DFT results

formula, symmetry, system, functional, remark, work function φ [eV]
(1 1 0) Ru2SiTi surface, Fm-3m, 18.9 Å film, mBEEF, -, 4.36
(1 1 0) LaMg5Sr4 surface, P4/mmm, 11.5 Å film, HSE06, -, 2.80
(0 0 1) MoN7Ti4Zr2 surface, C2/m, 13.5 Å film, r²SCAN, -, 2.19
HfTiV2O8, Cmmm, "(100) surface, 9.7 Å film", BEEF-vdW, -, 6.31
Ba2Sr7, -, "(10-11) film, about 10 Å thick ({811} on the underlying cubic axes), with Ca for the outermost Sr", PBEsol, -, 2.58
(1 0 0) BaFeMnP2 surface, I-4m2, 7.6 Å film, HSE06, doubtful, 3.43
(11-20) AuGaHf4N2 surface, P-6m2, 8.0 Å film, HSE06, -, 3.34
(1 0 0) Ag2InMg2 surface, P4/mbm, 11.3 Å film, HISS, -, 3.69
(0 0 1) CuNbTe2 surface, P21/m, 20.6 Å film, MS-B86bl, -, 4.00
CdCoOS, -, "thin (100)-oriented layer, about 11 Å thick (on the ordered crystal's own axes), with Ca for the outermost Cd", PBEsol, "doubtful: the cells may differ in a second way, such as a distortion that only some of them made, so their differences needn't come from the stated change", 4.33
(1 0 0) AlAu4Ti3 surface, I4/mmm, 4.4 Å film, HISS, doubtful, 4.19
YPt2Al, P63/mmc, "(10-10) surface, 7.5 Å film", MVS, -, 3.59